Simulation summary

We ran HSE06 ΔSCF on r2SCAN+rVV10 geometries on a C atom (in C2H2; bonded to H and C, and to O of the surface) of reacted C2H2 (turned into C2H3O (with OH from the slab, on Si)) on α-cristobalite SiO2(101) slab with single (Q3) silanols at a coverage of 4.9 nm⁻² (adsorbed at a surface density of 0.61 × 10¹⁴ per cm²) (remark: not checked against measurements; other products may be lower) and found that its C 1s core-level shift with respect to C bound to H and another C in gaseous C2H2 is 0.88 eV. We ran r2SCAN ΔSCF on r2SCAN+rVV10 geometries on a C atom (in C9H15Pt; bonded to H, 2 C and Pt, and to Ru of the surface; C-C 1.46 to 1.48 Å, C-Pt 2.42 Å, C-surface Ru 2.24 Å; one of 2 alike) of the adsorbed product of the step Pt(MeCp)Me3 → C9H15Pt* + H* (Pt(MeCp)Me3 dissociates at a C-H bond of the ring's methyl) on Ru(0001) (clean surface) (adsorbed at a surface density of 0.99 × 10¹⁴ per cm²) (remark: not checked against measurements; the product may have lower forms) and found that its core-level C 1s binding-energy shift (relative to C bonded to H, 2 C and Pt in gaseous Pt(MeCp)Me3, 1.43, 1.43 and 2.33 Å from its heavy neighbours, after adding the adsorbate-free surface's work function) is -0.28 eV, its initial-state part of the C 1s shift (relative to C bonded to H, 2 C and Pt in gaseous Pt(MeCp)Me3, 1.43, 1.43 and 2.33 Å from its heavy neighbours, after adding the adsorbate-free surface's work function) is 1.95 eV and its final-state (screening) part of the C 1s shift (relative to C bonded to H, 2 C and Pt in gaseous Pt(MeCp)Me3, 1.43, 1.43 and 2.33 Å from its heavy neighbours, after adding the adsorbate-free surface's work function) is -2.23 eV. When a C atom (in C2H3O2; bonded to 3 H and C) of reacted acetic acid (split into C2H3O2 (on Hf) and H (on N)) on aminated monoclinic HfO2(001), with 3.8 bridging NH2 and 3.8 bridging OH per nm² (coverage 0.95 per nm²) is calculated with r2SCAN ΔSCF on r2SCAN+rVV10 geometries (remark: not checked against measurements; the surface is metastable, as it has a lower form; other products may be lower), the C 1s binding energy minus that of C bonded to 3 H and C in gaseous AcOH is -1.89 eV, the initial-state contribution to the C 1s core-level shift relative to C bonded to 3 H and C in gas-phase AcOH is -0.52 eV and the core-hole screening contribution to the C 1s binding energy shift with respect to C bound to 3 H and another C in gaseous AcOH is -1.37 eV.